Calculated properties

[PET-MAD-S 1.6 (machine-learned potential)] GeSi5C5Sn in Pm, No. 6: E_form = 0.22 eV per atom
[PBE] ScInSi2O7 in C2/m, No. 12: E_form = -2.65 eV per atom
[LDA] Pt3IrGe2Si2 in Pm (remark: doubtful: it includes the strain energy of another functional's geometry): E_form = -0.61 eV per atom
[PET-OMAD-S (machine-learned potential)] Hf2CSi in Pmc21, No. 26: E_form = -0.48 eV per atom
[LDA] ordered SnS0.5Se1.5 in P-6m2, No. 187 (remark: doubtful: it relaxed to a cell whose proportions differ from the given one's by over 8%): E_form = -0.21 eV per atom
[r2SCAN] Ge2ZrTiO6 in R3m, No. 160 (remark: doubtful: it includes the strain energy of another functional's geometry): E_form = -2.52 eV per atom
[r2SCAN+rVV10] Co3NiSi4 in R3, No. 146: E_form = -0.50 eV per atom
[PBE] MgZn5S6 in P3m1, No. 156: E_form = -0.92 eV per atom
[PET-OMat-S (machine-learned potential)] In3AlB2N6 in P31m, No. 157: E_form = -0.11 eV per atom
[r2SCAN+rVV10] Mo3NbS8 in P-6m2, No. 187 (remark: doubtful: it includes the strain energy of another functional's geometry): E_form = -1.10 eV per atom
[PW91] Na2Li3F5 in I4/mmm (remark: doubtful: it includes the strain energy of another functional's geometry): E_form = -2.85 eV per atom
[PBE+U] CaEuZn3Ge6 in Cmcm, No. 63: E_form = -0.30 eV per atom
[TPSS] Tl3AsO3 in R3m, No. 160: E_form = -0.83 eV per atom
[PBEsol] YAlBN3 in P3m1, No. 156: E_form = -0.76 eV per atom
[PBEsol] PbGeSi4N8 in Pm: E_form = -0.56 eV per atom
[PET-OMat-S (machine-learned potential)] BaNi2Ge2 in I4/mmm, No. 139: E_form = -0.46 eV per atom